Simulation summary

With PET-MAD-S 1.6+D3(BJ) (machine-learned potential), we obtain for BaMgH<sub>2</sub>O<sub>2</sub>At<sub>2</sub> (space group #8) (remark: doubtful: it relaxed to a cell whose proportions differ from the given one's by over 8%) a K<sub>0</sub> of 21 GPa.
With rVV10, we obtain for ordered Hf<sub>0.6</sub>Zr<sub>0.4</sub>S<sub>0.2</sub>Se<sub>1.8</sub> (space group #156) a K<sub>0</sub> of 36 GPa.
Calculations on ordered TaAs<sub>1.5</sub>P<sub>0.5</sub> (space group #1) with hybrid DFT (HSE06) yield a V/N of 17 Å³/atom.
Calculations on ordered Sr<sub>0.5</sub>Ca<sub>0.5</sub>RhGe (space group #99) with DFT (r2SCAN) yield a mean density of states in a window of roughly ±0.2 eV centred on E<sub>F</sub> of 0.575 states/eV per atom, a direction-averaged Drude plasma frequency of 3.540 eV, a ħω_p,ab of 3.477 eV, an unscreened plasma frequency along c of 3.663 eV, a product of resistivity and electron mean free path, averaged over directions of 16.87 10⁻¹⁶ Ω m² and a ρ<sub>0λ</sub> within the basal plane of 17.04 10⁻¹⁶ Ω m².
Calculations on Be2SeTe (space group I-42d) with DFT-PBEsol (remark: without LO-TO splitting) yield a highest optical phonon frequency at Γ of 571 1/cm.
With DFT (LDA), we obtain for LaPdIn2 (space group Fm-3m) a transverse wave speed c<sub>T</sub> in a polycrystalline solid of 0.951 km s⁻¹ and an elastic Debye temperature θ<sub>D</sub> of 115.5 K.
Calculations on CuAl2-type Ta<sub>2</sub>Ni (space group #140) (biaxial ε<sub>∥</sub> = +1%, (100) plane) with PBEsol+DMFT yield a max. long-lived d moment (PM state) of 0.054 μB, a largest unscreened (instantaneous) d-shell local moment of 1.084 μB and a quasiparticle mass enhancement of 1.052.
Calculations on indium gallium nitride (In<sub>2</sub>GaN<sub>3</sub>) (space group #164) (at p = 10 GPa) with DFT (r2SCAN) yield a change in cell volume of -4.403 %.
Calculations on Ba2CoAuN (space group P4/mmm) (at 1.5 GPa) with PET-OMat-S (machine-learned potential) yield a V/N of 24 Å³/atom.
Calculations on Zn<sub>2</sub>BiSbO<sub>6</sub> (space group #148) with SevenNet-0 (machine-learned potential) yield an elastic stiffness constant C<sub>44</sub> of 44.60 GPa, a Poisson's ratio (Hill) of 0.351, a polycrystalline longitudinal sound velocity of 5.206 km s⁻¹, a transverse wave speed c<sub>T</sub> in a polycrystalline solid of 2.497 km s⁻¹ and an elastic Debye temperature θ<sub>D</sub> of 351.0 K.
Calculations on the Y-Ni-In compound YNi<sub>2</sub>In (space group #194) with DFT-PBEsol yield a formation energy from the elements of -0.4 eV per atom.
With DFT (r2SCAN), we obtain for Ag<sub>3</sub>SeF (space group #146) (same cell size and shape as Ag<sub>3</sub>SF) (remark: doubtful) a mean electronic dielectric constant ε<sub>∞</sub> of 7.757 and a direction-averaged n(0) of 2.785.